Simulation summary

Sc4TiSe3 (space group Cmmm) was studied in PET-OMat-S (machine-learned potential) (remark: not the ground state), where its enthalpy of formation equals -0.91 eV/atom. Within HSE06@PBE, InAl3P3Sb (space group Pmm2) (+2% uniaxial strain along [001]) is found to have a computed energy band gap of 1.42 eV. Co5Ta (space group C2/m, No. 12) was studied in DFT (r2SCAN), where its bulk modulus K equals 206 GPa. Within TASK, zinc metasilicate (space group Pnma, No. 62) is found to have a m_e* of 0.37 m₀. ReW3S8 (space group P-6m2, No. 187) ((0001) in-plane biaxial strain of +1.5%) was studied in DFT (r2SCAN), where its electronic density of states near the Fermi level (within about 0.4 eV) equals 0.290 states/eV per atom. Within DFT (LDA), Co3Si (space group Fm-3m, No. 225) (constrained to the Ru3Si lattice) is found to have an electronic density of states near the Fermi level (within about 0.2 eV) of 1.705 states/eV per atom, an average Fermi velocity of 1.744 10⁵ m/s, an electron spin polarization in an energy window around E_F of -73.50 % and a maximum spin magnetic moment on a single atom of 1.703 Bohr magnetons. Within DFT-PBEsol, Al2Li3La (space group P6/mmm, No. 191) (+0.5% axial strain in the [11-20] direction) (remark: doubtful: the cells may differ in a second way, such as a distortion that only some of them made, so their differences needn't come from the stated change) is found to have an electronic density of states near the Fermi level (within about 0.2 eV) of 0.715 states/eV per atom. Within HLE16, LuBiC3N6 (space group R3) (+2% biaxial strain in the (0001) plane, other dimensions held) is found to have a computed direct gap E_g,dir of 3.547 eV. PtCu2Al3 (space group P-3m1) was studied in LAK, where its enthalpy of formation equals -0.51 eV/atom. Within hybrid DFT (HSE06), ScYNa2Te4 (space group P2/m, No. 10) is found to have a computed energy band gap of 1.63 eV. Within PET-MAD-S 1.6 (machine-learned potential), Bi2Ru6Ti4SbAs (space group Cm, No. 8) ((001) in-plane biaxial strain of -3%) is found to have a strain energy per atom of 29.65 meV atom⁻¹ and a ⟨σ_∥⟩ (tension positive) of -9.657 GPa. HfFeNi6 (space group P4/mmm) (+1% uniaxial strain along [001]) was studied in DFT-PBEsol, where its a equals 5.080 Å, its lattice parameter c equals 3.588 Å, its theoretical density equals 10.52 g cm⁻³, its mean nearest-neighbour (NN) spacing equals 2.479 Å, its minimum first-shell distance around Hf equals 2.540 Å and its maximum first-shell bond length around hafnium equals 2.593 Å. Within DFT-PBEsol, SnIn2Cu4Sb (space group Pm, No. 6) is found to have an enthalpy of formation of 0.03 eV/atom. La2Ni4CoSi3 (space group P-4m2) (+1.8% shear strain between [100] and [001]) was studied in DFT (r2SCAN), where its electronic density of states near the Fermi level (within about 0.2 eV) equals 0.729 states/eV per atom, its electron spin polarization in an energy window around E_F equals -15.44 %, its maximum spin magnetic moment on a single atom equals 1.941 Bohr magnetons, its strain energy per atom equals 1.173 meV atom⁻¹ and its shearing stress equals 1.299 GPa. Within DD-r2SCANH, K2LiGaF6 (space group Fm-3m) is found to have a computed energy band gap of 12.66 eV. Ga3BN2P2 (space group P3m1, No. 156) (constrained to the Al3BN2P2 lattice) was studied in DFT (r2SCAN), where its electronic density of states near the Fermi level (within about 0.2 eV) equals 0.044 states/eV per atom. Within DFT-PBEsol, UNa2S3 (space group C2/m, No. 12) is found to have an a of 6.854 Å, a b of 11.86 Å, a lattice parameter c of 6.947 Å, a theoretical density of 4.736 g cm⁻³, a mean nearest-neighbour (NN) spacing of 2.724 Å and a conventional unit-cell parameter β of 109.3 degrees. Within SevenNet-0 (machine-learned potential), AuGe4 (space group P3121) (remark: doubtful: it relaxed to a cell whose proportions differ from the given one's by over 8%) is found to have a V/N of 20.4 Å3/atom. Ti2MnRh2AuGa2 (space group P-4m2) was studied in DFT-PBEsol, where its V/N equals 14.0 Å3/atom. VMn3Se6 (space group R-3) was studied in PBEsol+DMFT, where its largest long-lived d-shell local moment in the paramagnetic state equals 4.064 Bohr magnetons and its maximum instantaneous local moment of a d shell equals 4.167 Bohr magnetons. Pt7ScCa2P3 (space group I-4m2, No. 119) was studied in DFT-PBEsol, where its enthalpy of formation equals -1.08 eV/atom. C2HCl5 (space group Pnma, No. 62) was studied in SCAN0, where its computed energy band gap equals 7.17 eV. C8H8BrNO2 (space group P21) was studied in rVV10 (remark: doubtful), where its hole eff. mass (directional harmonic avg.) equals 8.919 m₀. Within PET-OMAD-S (machine-learned potential), MgGa2GeN4 (space group Pmm2) is found to have a bulk modulus K of 159 GPa. ZnPbSe2 (space group Pmc21, No. 26) was studied in DFT-PBEsol, where its enthalpy of formation equals -0.47 eV/atom. Y2PdMn3In4 (space group P-4m2) was studied in AM05, where its magnetization M equals 1.11 μB/atom. Within MEAM (force field), Ni5CoFe4Mn2 (space group Pmm2, No. 25) (+0.5% axial strain in the [010] direction) is found to have a V/N of 11.6 Å3/atom. Within PET-OMat-S (machine-learned potential), Ni4Cd3Si (space group P4/mmm, No. 123) (P = 9 GPa) is found to have a V/N of 13.3 Å3/atom. Within DFT (r2SCAN), WMnSr2O6 (space group P21/c, No. 14) (remark: not the ground state) is found to have an elastic Debye temperature θ_D of 439.2 K. MoPtO4 (space group P2/c, No. 13) was studied in PET-OMat-S (machine-learned potential), where its bulk modulus K equals 200 GPa. MnCuRbTe2 (space group I-4m2, No. 119) (uniaxial strain ∥ [001]: +2.4%, transverse dimensions constant) was studied in hybrid DFT (HSE06), where its mean nearest-neighbour (NN) spacing equals 2.976 Å, its minimum first-shell distance around Mn equals 2.750 Å and its maximum first-shell bond length around manganese equals 3.120 Å. C14H24Si2 (space group C2/m, No. 12) (P = 1.5 GPa) was studied in r2SCAN+D3(BJ) (remark: doubtful), where its m_e* equals 1.89 m₀.